r2SCAN meta-GGA run on BaLi2AgZn (I4mm) finished: volume = 25.2 Å³ per atom
HSE06 hybrid DFT run on Tl₃BiS₄ (No. 139) finished: bulk modulus = 48 GPa
r2SCAN meta-GGA run on SrAuIn₂Ge (No. 107) finished: resistivity from phonons at 300 K (in the basal plane) = 13.52 μΩ cm, resistivity from phonons at 300 K (along c) = 45.27 μΩ cm, electron-phonon coupling constant λ = 0.314, electrons' mean free path at 300 K = 14.54 nm
HSE06 hybrid DFT run on RaAuSF (P4/nmm) finished: computed smallest direct gap = 1.250 eV